First-principles data

Formula, Method, Remark, Adatom jump rate per path on the terrace at 25 °C [s⁻¹], Adatom jump rate per path on the terrace at 100 °C [s⁻¹], Adatom jump rate per path on the terrace at 250 °C [s⁻¹], Adatom jump rate per path on the terrace at 400 °C [s⁻¹]
"a single Cu adatom at a close-packed step, with Ti in every second site of its edge, of Cu(100)", transition-state theory on RPBE with PBEsol's prefactor, the same calculation in r2SCAN+rVV10 missed its lab check on barriers; the added element's arrangement is assumed, 3300, 220000, 2.6e+07, 3.6e+08